crystal, case, method, shortest bond from adsorbate N to surface Zr [Å], largest change in C-N bond length on adsorption [Å]
"NMe3 adsorbed on hydroxylated monoclinic ZrO2(-111), with 4.5 bridging OH per nm²", "coverage 0.75 × 10¹⁴ cm⁻², molecular state", r2SCAN+rVV10, 2.57, 0.025